{"formula": "Ga vacancy near the SiO₂/GaN(11̄00) interface", "case": "depth 4.3 Å in GaN from interface 2, 4 N nearest neighbours", "xc": "hybrid DFT (HSE06)", "remark": "one site in one model", "integrated spin density in charge state -3 [μB]": 0.00, "R_min(N-N) across the vacancy (charge -3) [Å]": 3.50}
{"formula": "interstitial carbon close to the interface of SiO₂ with the (112̄0) face of 4H-SiC", "case": "0.7 Å into the amorphous SiO2 from interface 2, bonded to 1 C + 1 O at charge +2, bonded to 1 C + 1 O + 1 Si at charge -2", "xc": "hybrid DFT (HSE06)", "remark": "one site in one model", "integrated spin density in charge state -2 [μB]": 0.00, "nearest-neighbor distance of the C atom, to O, charge state -2 [Å]": 1.389, "IAO charge of the C atom, charge state -2 [e]": -0.37}
{"formula": "interstitial B near the interface of HfO2/SiO2 on Si(001) (model 2)", "case": "0.0 Å into the amorphous SiO2 from interface 3, the second interface of SiO2 with HfO2, bonded to 2 O at charge +3, bonded to 2 Hf + 1 O at charge -1", "xc": "hybrid DFT (HSE06)", "remark": "one site in one model; its depth differs with its charge", "integrated spin density in charge state +2 [μB]": 1, "nearest-neighbor distance of the B atom, to O, charge state +2 [Å]": 1.350, "IAO charge of the B atom, charge state +2 [e]": 0.47, "Hirshfeld spin on the main spin-bearing atom, B, q = +2 [μB]": 0.73}
{"formula": "O interstitial near the amorphous HfO₂/amorphous SiO₂ interface", "case": "3.4 Å from interface 2 in a-HfO₂, bonded to 2 O for q = +2 and to 4 Hf for q = -2", "xc": "hybrid DFT (HSE06)", "remark": "one site in one model; the defect moves or rebonds away from this site", "integrated spin density in charge state -2 [μB]": 0.00, "nearest-neighbor distance of the O atom, to Hf, charge state -2 [Å]": 2.019, "IAO charge of the O atom, charge state -2 [e]": -0.82}
{"formula": "near-interface O vacancy complexed with 2 H atoms at Al₂O₃/cation-terminated In₀.₅Ga₀.₅As(001)", "case": "interface 1 (cation-terminated upper (001) face of In₀.₅Ga₀.₅As under Al₂O₃), 0.1 Å into In₀.₅Ga₀.₅As", "xc": "hybrid DFT (HSE06)", "remark": "one site in one model", "integrated spin density in charge state +1 [μB]": 1, "Hirshfeld spin on the main spin-bearing atom, In, q = +1 [μB]": 0.32}
{"formula": "O interstitial near the amorphous Al₂O₃/amorphous InGaZnO₄ interface", "case": "5.0 Å from interface 2 in a-Al₂O₃, bonded to 1 O for q = +2 and to 3 Al for q = -2", "xc": "hybrid DFT (HSE06)", "remark": "one site in one model; its depth differs with its charge", "integrated spin density in charge state -2 [μB]": 0.00, "nearest-neighbor distance of the O atom, to Al, charge state -2 [Å]": 1.734, "IAO charge of the O atom, charge state -2 [e]": -0.92}
{"formula": "an N vacancy with added 2 F near the interface of Si3N4 on the polar faces of GaN", "case": "1.4 Å into the GaN from interface 1, the Ga face, (0001), of GaN against Si3N4", "xc": "hybrid DFT (HSE06)", "remark": "one site in one model; the defect moves or rebonds away from this site", "integrated spin density in charge state +1 [μB]": 0.00}
{"formula": "one F atom on free-standing graphene with a Stone-Wales defect", "case": "at the transition state for passing through", "xc": "RPBE-D3(0) on r2SCAN+rVV10 geometries", "remark": "bonds of the sheet break open", "total spin moment M_s [μB]": 0.99}
{"formula": "a Si vacancy near the interface of pseudomorphic Si on Si0.75Ge0.25(001)", "case": "7.4 Å into the Si from interface 1, at a site bonded to 4 Si", "xc": "hybrid DFT (HSE06)", "remark": "one site in one model", "integrated spin density in charge state -2 [μB]": 0.00, "R_min(Si-Si) across the vacancy (charge -2) [Å]": 2.64}
{"formula": "interstitial O in the near-interface region of the Al₂O₃/GaN(0001) system", "case": "0.1 Å into the amorphous Al2O3 from interface 2, the N face, (000-1), of GaN against Al2O3, bonded to 3 Al at charge 0, bonded to 3 Al at charge -2", "xc": "hybrid DFT (HSE06)", "remark": "one site in one model; the defect moves or rebonds away from this site; its depth differs with its charge", "integrated spin density in charge state -1 [μB]": 1, "nearest-neighbor distance of the O atom, to Al, charge state -1 [Å]": 1.816, "IAO charge of the O atom, charge state -1 [e]": -0.87, "Hirshfeld spin on the main spin-bearing atom, O, q = -1 [μB]": 0.71}